Q: What does r2SCAN give for Au_Si in zircon-type HfSiO₄?
A: The shortest Au–O separation, defect charge +1 is 1.88 Å, the Au dopant offset from the lattice site at q = +1 is 0.05 Å, the shortest Au–O separation, defect charge 0 is 1.93 Å, the Au dopant offset from the lattice site at q = 0 is 0.00 Å, the shortest Au–O separation, defect charge -1 is 1.96 Å and the Au dopant offset from the lattice site at q = -1 is 0.03 Å.